Calculated properties

Crystal	Symmetry	Theory	Magnetization M [μ_B/atom]
Sn$_3$Ca	Pm$\bar{3}$m	r2SCAN+rVV10	0.00